We ran RPBE//rev-vdW-DF2 on the reaction Ru(acac)3* + O* → Ru(acac)2* + CH3C(O)2CHC(CH3)O* on Ru(10-11) (acac: acetylacetonate) (remark: this method puts whole depositions too far uphill; close to its periodic image, so may depend on the cell's size) and found that its surface reaction energy ΔE, each adsorbate in its own cell is 0.49 eV.
When the reaction CH2C* → CH2* + C* on Mo(321) is calculated with RPBE//rev-vdW-DF2 (remark: not checked against measurements), the surface reaction energy ΔE, each adsorbate in its own cell is 0.16 eV.